Calculations on NaCrTiO₄ (P2₁/m) with r²SCAN+rVV10 yield a mass per unit volume of 3.76 g/cm^3, a ΔE vs. competing phases of 34 meV atom⁻¹ and an E_coh of 5.79 eV atom⁻¹.

Calculations on Cu4IBr2Cl (Pm) with r²SCAN+rVV10 yield a formation energy of -0.33 eV atom⁻¹.

With r2SCAN, we obtain for Gd2LuPt2 (R-3) (remark: the magnetic order is undecided) a highest magnetic moment on any atom of 7.16 Bohr magnetons, a μ_0M_s of 1.47 T, a magnitude of the spin polarization at the Fermi level of 9 % and a FM stabilisation energy against the most favourable competing order of 4 meV per magnetic atom.

Calculations on Ca₆MgNiSn (Immm) (NSP calculation) with r2SCAN yield an average volume per atom of 32.3 A^3/atom.